DFT results

With DFT-r2SCAN, we obtain for tetragonal Cu$_5$ZnGa$_2$ (space group P4/mmm, tetragonal) an incompressibility of 140 GPa.